DFT results

At the N12-SX level, Au1 Cd1 K1 Se2 (space group P2/c, No. 13) shows a computed minimum direct band gap of 3.039 eV.